Er-Ni-Al compound ErNi₂Al (space group P6₃/mmc, No. 194), (0001) surface plane | RPA, on RPBE's structures | RPA adsorption energy of CO -1.91 eV
Mn2GeO4 (space group Imma) | r2SCAN+U | calculated density 5.11 g/cm3 | E_compound − E_competing phases -20 meV/atom [experiment: density 5.13 g/cm³ (β, modified spinel, X-ray density, quenched from high pressure, X-ray diffraction)]
lutetium bismuth oxide (Lu₃Bi₅O₁₂) (space group I4̄3m, No. 217), element: O, temperature: 1200, vacancies: 2 | PET-MAD corrected by r2SCAN, by classical dynamics | log₁₀ Dtr of O (or upper bound) at 1200 K for a vacancy fraction of 2% on its sublattice (classical MD, DFT-corrected potential) -6.30 cm²/s | log σ_ion (or upper bound) for O at T = 1200 K and 2% O-site vacancy concentration -0.84 log₁₀ of S/cm
NiAl2GeO6 (space group P-3m1), (0001) surface | r2SCAN+U | surface energy γ 1.3 J m⁻²
neodymium nickel germanide (NdNiGe) (space group Pnma, No. 62) | DFT-r2SCAN | calculated density 8.01 g/cm3 | E_compound − E_competing phases 40 meV/atom | electronic density of states at the Fermi level N(EF) 0.84 per eV per atom
Mn-Au-Hg compound MnAuHg (space group I4mm, No. 107) | DFT-r2SCAN | atomic volume 18 Å^3/atom
magnesium cadmium beryllium telluride (Mg₂CdBe₂Te₅) (space group Cc, No. 9), P_Te | the study of a defect (r2SCAN+rVV10, against HSE06's band edges, with one trapped carrier's self-interaction removed) | defect formation energy for a midgap Fermi level, minimized over the allowed atomic chemical potentials 0.34 eV
Cs₂ScHfO₃N (space group P2₁/m, No. 11) | r2SCAN+rVV10 | atomic volume 19 Å^3/atom
SmTiO₂N (space group Pc, No. 7) | DFT-r2SCAN | B0 187 GPa
bismuth metasilicate (space group Cmc2₁, No. 36) | r2SCAN, without spin-orbit coupling, over all directions | electron effective mass 0.52 mₑ
cesium lanthanum telluride (CsLaTe₄) (space group P4/nbm, No. 125), (001) surface plane | DFT-r2SCAN (remark: may be polar) | surface energy γ 0.6 J m⁻²
ferroelectric orthorhombic zirconium oxide | DFT-r2SCAN | calculated density 5.99 g/cm3 | E_compound − E_competing phases 17 meV/atom | cohesive energy 7.52 eV/atom [experiment: ZrO2 (phase not stated): density 6.1 g/cm³ (ceramic, approximate value), cohesive energy 7.6 eV per atom]
PbO2 (space group P63mc) | r2SCAN+rVV10 | calculated density 9.45 g/cm3 | E_compound − E_competing phases 146 meV/atom | cohesive energy 3.82 eV/atom [experiment: PbO2 (P42/mnm): density 9.3 g/cm³, cohesive energy 970.7 kJ/mol, or 3.354 eV per atom (298 K)]
Ti-W-Fe-Al compound TiWFe₄Al₂ (space group I4₁/amd, No. 141), (103) surface plane, no spin | DFT-r2SCAN | surface energy γ 3.5 J m⁻²
cesium praseodymium bromide (CsPrBr₄) (space group P4/nbm, No. 125) | r2SCAN+rVV10 | electron effective mass for density of states calculations 1.27 mₑ | valence-band DOS effective mass 6.86 mₑ | smallest splitting between the lowest and next conduction bands near the conduction band minimum 0.37 eV | lightest principal electron mass 0.59 mₑ | largest principal value of the conduction-band effective mass tensor 2.07 mₑ | magnitude of the exchange splitting of the conduction band edge 0.00 eV
aluminum vanadium oxide (Al₃VO₆) (space group Pc, No. 7), (010) surface plane | r2SCAN+U | surface energy γ 3.4 J m⁻²